Simulation summary

Compound; Symmetry; System; Theory; Remark; γ_surf [J m-2]
Co2AgAl; P3m1; (11-20) surface, 8.1 Å slab; r²SCAN+rVV10; doubtful: it includes the strain energy of another functional's geometry; 1.6
Sc2InSe; P6_3/mmc; (11-20) surface, 5.4 Å slab; hybrid DFT (HSE06); doubtful: it includes the strain energy of another functional's geometry; 1.0
Sn2Si7C; R3m; (11-20) surface, 3.8 Å slab; PET-OMAD-S (machine-learned potential); -; 1.0
Hf5Fe4Al; P4/mmm; (110) surface, 8.8 Å slab; PET-OMat-S (machine-learned potential); -; 1.9
V11Ru; Immm; (001) surface, 12.5 Å slab; PET-MAD-S 1.6 (machine-learned potential); -; 2.9
RhPt4; R-3m; (10-11) surface, 9.5 Å film; DFT-PBEsol; -; 2.3
RhAsS; P213; (110) surface, 4.1 Å film; DFT-PBEsol; -; 1.6
Ni3Cu2; R-3m; (10-11) surface, 8.5 Å slab; optB88-vdW; doubtful: it includes the strain energy of another functional's geometry; 2.4
VWSn; I4/mmm; (101) surface, 6.2 Å film; PET-OMat-S (machine-learned potential); -; 1.9
Fe7Co2; P-3m1; (10-10) surface, 10.3 Å slab; PET-OMat-S (machine-learned potential); -; 2.7
linzhiite (FeSi2); -; (110) surface, 9.5 Å slab; hybrid DFT (HSE06); doubtful: it includes the strain energy of another functional's geometry; 2.1
MgAcReO6; P312; (11-20) surface, 5.2 Å film; DFT-PBEsol; -; 0.7
Mg4IrRh3; R-3m; (10-10) surface, 6.3 Å film; BEEF-vdW; doubtful: it includes the strain energy of another functional's geometry; 1.8
Pd5Au; Cmmm; (010) surface, 11.7 Å slab; EAM (force field); -; 1.6
Nb3V3Pt2; R32; (10-10) surface, 8.1 Å slab; vdW-DF; doubtful: it includes the strain energy of another functional's geometry; 2.5
IrRhZnSi; F-43m; (110) surface, 6.3 Å slab; r²SCAN+D3(BJ)+SOC; -; 1.9
Ag3Cu; P4/mmm; (110) surface, 8.0 Å slab; SevenNet-l3i5 (machine-learned potential); -; 0.9
MgHfAs2; R-3m; (11-20) surface, 5.7 Å slab; MS1; doubtful: it includes the strain energy of another functional's geometry; 1.3
CaMgSi2P4; I-4; (100) surface, 15.8 Å slab; DFT (LDA); doubtful: it includes the strain energy of another functional's geometry; 0.9
Ru3RhPt2; P3m1; (11-20) surface, 6.8 Å slab; PET-MAD-S 1.6 (machine-learned potential); -; 2.8
NaLi2LaP2; P-3m1; (10-10) surface, 11.1 Å slab; HISS; -; 1.3
Co4PtNi4; I4/mmm; (110) surface, 5.3 Å slab; DFT (r2SCAN); -; 2.6
NiSn3; P6_3/m; (0001) surface, 5.9 Å slab; PET-OMat-S (machine-learned potential); -; 0.3
W7Cr6; R-3m; (10-11) surface, 12.4 Å slab; DFT (r2SCAN); -; 3.5
CaMgSc2Zn4; R-3m; (10-10) surface, 4.1 Å slab; DFT-PBEsol; -; 1.2
NaCoNi2O6; C2/m; (100) surface, 9.3 Å slab; DFT (r2SCAN); -; 1.6
HgZnSe2; I-42d; (110) surface, 6.3 Å film; DFT-PBEsol; -; 0.3
Ba3Sr2Pt; Immm; (100) surface, 8.8 Å slab; SevenNet-l3i5 (machine-learned potential); -; 0.2
RbEuS2; R-3m; (11-20) surface, 8.3 Å slab; MACE-MPA-0 (machine-learned potential); -; 0.5
Rb2NiSb2; Cmcm; (100) surface, 11.0 Å slab; vdW-DF3-opt1; doubtful: it includes the strain energy of another functional's geometry; 0.3
Cs2Ga3; I4/mmm; (101) surface, 11.6 Å slab; WC; doubtful: it includes the strain energy of another functional's geometry; 0.2
Sc2C; P-3m1; (10-10) surface, 11.4 Å film; hybrid DFT (HSE06); doubtful: it includes the strain energy of another functional's geometry; 1.6